{"formula": "Ti(N(CH3)2)2Cl2* + AlH2* → Ti(N(CH3)2)2Cl* + AlH2Cl* on the Al-terminated γ-TiAl(110) surface", "xc": "rev-vdW-DF2", "remark": "this method puts whole depositions too far uphill; a bond is so stretched that an adsorbate may be little more than its pieces", "energy change of the surface reaction, each species adsorbed on its own [eV]": -0.22}
{"formula": "decomposition of surface-bound CH2CCH to surface-bound CHCCH and hydrogen adatom on Mo(111)", "xc": "RPBE//rev-vdW-DF2", "remark": "not checked against measurements", "energy change of the surface reaction, each species adsorbed on its own [eV]": -0.10}
{"formula": "elementary step PtF6* → PtF5* + F* on the Si-terminated (011) surface of PtSi (axes b < a < c)", "xc": "optB88-vdW//rev-vdW-DF2", "remark": "this method puts whole depositions too far uphill", "energy change of the surface reaction, each species adsorbed on its own [eV]": -2.47}
{"formula": "B- and P-doped silica glass with B:P:Si = 3:2:14 (simulated as Si28B6P4O75)", "case": "reaction Si-O + H2 → Si-H + H-O of one molecule with one Si-O bond, at a typical Si–O–Si linkage of 136°, breaking bond 1.62 Å, target Si bonded to 4 O, leaving O to 2 Si", "xc": "r2SCAN+rVV10", "remark": "this method missed its lab check on reaction energies; the glass is a bond-switching model", "ΔrE relative to the infinitely separated molecule and glass, negative if exoergic [eV]": 1.25}
{"formula": "surface reaction CH3CH2CH2C_ads → CH3CH2CHC_ads + H_ads on NiAl(110), Al/Ni termination", "xc": "optB88-vdW//rev-vdW-DF2", "remark": "not checked against measurements", "energy change of the surface reaction, each species adsorbed on its own [eV]": 0.21}
{"formula": "m-ZrO2(001) surface hydroxylated with 7.5 bridge-bonded OH per nm²", "case": "reaction O-H* + O-Hf(NEtMe)3* → (O)2Hf(NEtMe)2* + HNEtMe (later ligand exchange; following O-H* + Hf(NEtMe)4 → O-Hf(NEtMe)3* + HNEtMe; the grafted Hf is bonded to two O and one OH of the surface), surface supercell of 1.07 nm²", "xc": "ωB97M-V//r2SCAN+rVV10", "remark": "not checked against measurements", "overall reaction energy, products separated [eV]": 0.64, "E_rxn to the isolated products, best site sampled [eV]": 0.56, "reaction energy, final state = products on the surface before desorption [eV]": -0.86, "E_des of the gaseous product [eV]": 1.50}
{"formula": "surface dissociation step Si2(ad) → 2 Si(ad) on ruthenium(10-15)", "xc": "rev-vdW-DF2", "remark": "not checked against measurements; an adsorbate's atoms are at most weakly bonded to each other", "energy change of the surface reaction, each species adsorbed on its own [eV]": -0.26}
{"formula": "CH2CHCCH* + O* → CHCHCCH* + OH* on Rh(211)", "xc": "r2SCAN+rVV10//rev-vdW-DF2", "remark": "not checked against measurements; the slab's lower magnetic state isn't used", "energy change of the surface reaction, each species adsorbed on its own [eV]": -0.27}
{"formula": "methylated a-SiO2 (SiOCH model) with 2.8 Si-CH3 and 1.4 OH per nm²", "case": "reaction O-H* + Ru(tmm)(CO)3 → O-Ru(CO)3(tmm·H)* (Ru(tmm)(CO)3 = tricarbonyl(trimethylenemethane)ruthenium) at a full inhibitor layer of (dimethylamino)dimethyl(3,3,3-trifluoropropyl)silane (bound by SiMe2(C2H4CF3)(NMe2) + H* → SiC5H10F3* + C2H7N; 0.7 per nm²), supercell area of 1.45 nm²", "xc": "r2SCAN+rVV10", "remark": "not checked against measurements; includes a rearrangement of the surface; one patch of a glass that a learned potential made; the slab may have a lower form", "ΔE, separated reactants → adsorbed products [eV]": 0.48}
{"formula": "(111)A-oriented GaAs with a clean 2×2 surface", "case": "reaction CBr4(g) → CBr3* + Br* (dissociative adsorption; CBr3 goes to the As atom and Br to the Ga atom) at two bonded surface atoms (bare Ga and bare As), surface supercell of 1.66 nm²", "xc": "rev-vdW-DF2//r2SCAN+rVV10", "remark": "not checked against measurements; other bonds change too", "energy of the product relative to the separated reactants [eV]": -1.40}
{"formula": "a-Si3N4 slab terminated by NH2 (4.3 nm⁻²) and NH (4.3 nm⁻²)", "case": "reaction N-H* + HfI4 → N-HfI3* + HI, supercell area of 1.16 nm²", "xc": "r2SCAN+rVV10", "remark": "not checked against measurements; its edge-sharing tetrahedra may be unusually reactive; one patch of a glass that a learned potential made; other bonds change too; the adsorbed by-product has given its proton to another atom; the slab has a lower form", "ΔE, separated reactants → adsorbed products [eV]": -2.05, "product desorption energy [eV]": 1.01}
{"formula": "decomposition of surface-bound Ir(CH2CHCH2)3 to surface-bound Ir(CH2CHCH2)2(CH2CCH2) and hydrogen adatom on Ir(211)", "xc": "r2SCAN+rVV10//rev-vdW-DF2", "remark": "this method puts whole depositions too far uphill", "energy change of the surface reaction, each species adsorbed on its own [eV]": -0.85}
{"formula": "Al(CH3)3I + ScI2 → Al(CH3)2I + Sc(CH3)I2 reaction with all species adsorbed on Al/Sc-terminated Al3Sc(111)", "xc": "optB88-vdW//rev-vdW-DF2", "remark": "this method puts whole depositions too far uphill; an adsorbate has partly split", "energy change of the surface reaction, each species adsorbed on its own [eV]": -0.55}
{"formula": "reaction HfI* + H* → Hf* + HI* on Si-terminated HfSi(210) (axes b < c < a)", "xc": "RPBE//rev-vdW-DF2", "remark": "this method puts whole depositions too far uphill", "energy change of the surface reaction, each species adsorbed on its own [eV]": 2.22}
{"formula": "Al(C2H5)Br* → Al(C2H5)* + Br* on the Al-terminated Al3Ti(110) surface", "xc": "RPBE//rev-vdW-DF2", "remark": "this method puts whole depositions too far uphill", "energy change of the surface reaction, each species adsorbed on its own [eV]": 0.10}
{"formula": "reaction Hf(N(CH3)2)4(NH)* → Hf(N(CH3)2)4* + NH* on Hf/N-terminated HfN(100)", "xc": "r2SCAN+rVV10//rev-vdW-DF2", "remark": "this method puts whole depositions too far uphill; the program warned about an electronic state", "energy change of the surface reaction, each species adsorbed on its own [eV]": 1.97}